Calculated properties

Compound & Symmetry & Case & measured & Method & Remark & Mean electron effective mass [electron masses] \\
\hline
In$_{2}$O$_{3}$ & #12 & - & In2O3 (Ia-3): electron mass = 0.3 m_e (density-of-states) & rev-vdW-DF2 & - & 0.15 \\
alpha-Al2O3 & R-3c & -2.4% biaxial strain in the (0001) plane & - & GLLB-SC & - & 0.43 \\
Mg$_{3}$ZnSi$_{2}$O$_{8}$ & #166 & - & - & AM05 & - & 0.34 \\
WSSe & #8 & +1.5% uniaxial strain along [010] & - & GFN1-xTB (tight binding) & doubtful & 0.86 \\
Al$_{6}$MoO$_{12}$ & #148 & +1.12% shear strain between [11-20] and [1-100] & - & DFT (r2SCAN) & doubtful & 6.66 \\
InSbI$_{6}$ & #146 & - & - & PBE+D3(BJ) & - & 0.89 \\
ScPdSb & #216 & on the lattice of ScNiSb & - & DFT (PBE) & - & 0.79 \\
orthorhombic SnS & #62 & - & electron mass = 0.45 m_e (orthorhombic, density-of-states) & optB88-vdW & - & 0.19 \\
La$_{2}$PbHfO$_{6}$ & #148 & at 8 GPa & - & DFT (PBE) & - & 1.38 \\
Al2ScInN4 & P2/m & +2.4% uniaxial strain along [001] & - & DFT (PBEsol) & - & 0.39 \\
SnGeSiN$_{4}$ & #6 & -0.5% uniaxial strain along [100] & - & PBE+D3(BJ) & - & 0.30 \\
ScAlO$_{3}$ & #160 & -1% uniaxial strain along [11-20] & - & DFT (PBEsol) & doubtful & 1.52 \\
SnTiO$_{3}$ & #38 & - & - & DFT (PBEsol) & - & 0.96 \\
PbZrO3 & P4mm & - & - & DFT (PBEsol) & - & 0.33 \\
TlInClBr & #99 & +1% uniaxial strain along [001] & - & DFT (LDA) & - & 0.15 \\
ordered Cs$_{0.5}$Na$_{0.5}$F & #166 & +1.5% biaxial strain in the (0001) plane & - & DFT (PBEsol) & - & 0.44 \\
SrPbTi2O6 & Pmm2 & +4.5% shear strain between [001] and [100] & - & DFT (PBEsol) & - & 0.71 \\
zircon-type TmVO$_{4}$ & - & -2% uniaxial strain along [110] & - & DFT (PBE) & doubtful: the gap is so narrow that the bands may be inverted & 6.81 \\
NaAgCl2 & P-3m1 & -1.5% biaxial strain in the (0001) plane & - & DFT (PBEsol) & - & 0.39 \\
SnGeSb4Te8 & - & sheet, +2% uniaxial strain along a shortest lattice vector & - & rev-vdW-DF2 & - & 0.11 \\
LuNbO$_{4}$ & #65 & - & - & DFT (PBE) & - & 0.89 \\
RbLaS2 & R-3m & +1.6% uniaxial strain along [0001], other dimensions held & - & DFT (PBE) & - & 0.67 \\
ordered Sb$_{2}$Se$_{1.5}$Te$_{1.5}$ & #31 & +1% biaxial strain in the (010) plane & - & PBE+D3(BJ) & - & 0.18 \\
Al$_{6}$InN$_{7}$ & #166 & - & - & DFT (PBEsol) & - & 0.65 \\